Calculated properties

clean RuAl(110), ordered monolayer of the carboxylic acid C11H5F17O2 (R-COOH → RCOO* + ½ H2, R = 1H,1H,2H,2H-perfluorodecyl), surface density 2.28 molecules per nm², 2 in each cell by BEEF-vdW on rev-vdW-DF2 geometries (remark: not checked against measurements; r2SCAN+rVV10's magnetism here may be an artefact) → grafting energy per molecule from the vapour onto the ungrafted surface (favourable when negative) -1.82 eV, bare-surface work function Φ0 4.92 eV
clean Ta(110), ordered monolayer of the carboxylic acid C7HF5O2 (R-COOH → RCOO* + ½ H2, R = pentafluorophenyl), surface density 3.26 molecules per nm², 2 in each cell by rev-vdW-DF2 (remark: not checked against measurements; a carboxylate has bent over, and binds through its carbon too) → grafting energy per molecule from the vapour onto the ungrafted surface (favourable when negative) -4.06 eV, ΔE_rxn per unit area (vs uncoated surface + gas, negative if exothermic) -13.2 eV/nm²
bare α-Al2O3(0001), ordered monolayer of the carboxylic acid C7HF5O2 (R-COOH → RCOO* + H*, R = pentafluorophenyl, H* on a surface anion), 2.04 molecules per nm², 2 per cell by optB88-vdW on rev-vdW-DF2 geometries (remark: not checked against measurements; a surface atom has sunk, which raises the work function, and another form may be as low) → grafting energy per molecule from the vapour onto the ungrafted surface (favourable when negative) -3.23 eV
bare Ag(111), ordered monolayer of the alcohol C10H5F17O (R-OH → RO* + ½ H2, R = 1H,1H,2H,2H-perfluorodecyl), 2.78 molecules per nm², 1 per cell by r²SCAN+rVV10 on rev-vdW-DF2 geometries (remark: not checked against measurements) → grafting energy per molecule from the vapour onto the ungrafted surface (favourable when negative) -0.80 eV, bare-surface work function Φ0 4.53 eV
clean rutile SnO2 (110) surface, ordered monolayer of the alcohol C18H38O (R-OH → RO* + H*, R = octadecyl, H* on a surface anion), surface density 3.11 molecules per nm², 2 in each cell by r²SCAN+rVV10 on rev-vdW-DF2 geometries (remark: not checked against measurements; sensitive to the slab's thickness) → grafting energy per molecule from the vapour onto the ungrafted surface (favourable when negative) -3.39 eV
clean Rh(111), ordered monolayer of the thiol C11H24OS (R-SH → RS* + ½ H2, R = 11-hydroxyundecyl), surface density 4.6 molecules per nm², 2 in each cell by rev-vdW-DF2 (remark: not checked against measurements) → grafting energy per molecule from the vapour onto the ungrafted surface (favourable when negative) -2.90 eV, ΔE_rxn per unit area (vs uncoated surface + gas, negative if exothermic) -13.3 eV/nm², bare-surface work function Φ0 5.46 eV
clean Ru(0001), ordered monolayer of the alkyne C12H5F17 (R-C≡CH → RCC* + ½ H2, R = 1H,1H,2H,2H-perfluorodecyl), surface density 2.27 molecules per nm², 1 in each cell by BEEF-vdW on rev-vdW-DF2 geometries (remark: not checked against measurements) → grafting energy per molecule from the vapour onto the ungrafted surface (favourable when negative) -2.71 eV, bare-surface work function Φ0 5.23 eV
clean TiN(100), ordered monolayer of the phosphonic acid C11H26NO3P (R-PO(OH)2 → RPO3H* + ½ H2, R = 11-aminoundecyl), surface density 3.74 molecules per nm², 1 in each cell by BEEF-vdW on rev-vdW-DF2 geometries (remark: not checked against measurements) → grafting energy per molecule from the vapour onto the ungrafted surface (favourable when negative) -3.36 eV, bare-surface work function Φ0 3.15 eV
bare Cu(100), ordered monolayer of the thiol C7H8S (R-SH → RS* + ½ H2, R = benzyl), 3.94 molecules per nm², 2 per cell by rev-vdW-DF2 (remark: not checked against measurements; without the metal adatoms that real thiolates bind) → grafting energy per molecule from the vapour onto the ungrafted surface (favourable when negative) -1.85 eV, ΔE_rxn per unit area (vs uncoated surface + gas, negative if exothermic) -7.3 eV/nm²
bare tetragonal SrTiO3(001), SrO-ended, ordered monolayer of the phosphonic acid C6H7O3P (R-PO(OH)2 → RPO3H* + H*, R = phenyl, H* on a surface anion), surface density 3.3 molecules per nm², 1 in each cell by rev-vdW-DF2 (remark: not checked against measurements; protons moved, so the layer isn't quite the equation's product) → grafting energy per molecule from the vapour onto the ungrafted surface (favourable when negative) -3.11 eV, ΔE_rxn per unit area (vs uncoated surface + gas, negative if exothermic) -10.3 eV/nm²
clean Ni(111), ordered monolayer of the amine C6H7N (R-NH2 → RNH2*, R = phenyl), surface density 3.85 molecules per nm², 2 in each cell by optB88-vdW on rev-vdW-DF2 geometries (remark: not checked against measurements) → grafting energy per molecule from the vapour onto the ungrafted surface (favourable when negative) -1.24 eV
bare wurtzite ZnO(10-10), ordered monolayer of the carboxylic acid C19H38O2 (R-COOH → RCOO* + H*, R = octadecyl, H* on a surface anion), 3.98 molecules per nm², 2 per cell by r²SCAN+rVV10 on rev-vdW-DF2 geometries (remark: not checked against measurements) → grafting energy per molecule from the vapour onto the ungrafted surface (favourable when negative) -3.69 eV
bare CoSi2(111), ending in a Si-Co-Si trilayer, ordered monolayer of the thiol C6H6S (R-SH → RS* + ½ H2, R = phenyl), surface density 3.28 molecules per nm², 2 in each cell by optB88-vdW on rev-vdW-DF2 geometries (remark: not checked against measurements) → grafting energy per molecule from the vapour onto the ungrafted surface (favourable when negative) -1.64 eV
bare WC(0001), ending in W, ordered monolayer of the thiol C18H38S (R-SH → RS* + ½ H2, R = octadecyl), surface density 4.55 molecules per nm², 1 in each cell by BEEF-vdW on rev-vdW-DF2 geometries (remark: not checked against measurements) → grafting energy per molecule from the vapour onto the ungrafted surface (favourable when negative) -3.11 eV, bare-surface work function Φ0 5.09 eV
diamond(111):H at full coverage (one H per topmost C atom), ordered monolayer of the alkyne C20H38 (C-H* + R-C≡CH → C-CH=CHR*, R = octadecyl), surface density 5.21 molecules per nm², 2 in each cell by r²SCAN+rVV10 on rev-vdW-DF2 geometries (remark: not checked against measurements) → grafting energy per molecule from the vapour onto the ungrafted surface (favourable when negative) -2.79 eV
bare β-Ga2O3(010), ordered monolayer of the alcohol C10H5F17O (R-OH → RO* + H*, R = 1H,1H,2H,2H-perfluorodecyl, H* on a surface anion), 2.91 molecules per nm², 2 per cell by r²SCAN+rVV10 on rev-vdW-DF2 geometries (remark: not checked against measurements; the uncoated surface has a lower, rebuilt form) → grafting energy per molecule from the vapour onto the ungrafted surface (favourable when negative) -3.06 eV